BEEF-vdW run on TiPtAu, (001)-oriented film, approximately 8 Å thick, indexed in the unit cell of the ordered structure finished: calculated E_gap = 0.0 eV
HSE06 run on Pt₃ZnPbSb (Amm2, #38) finished: calculated E_gap = 0.0 eV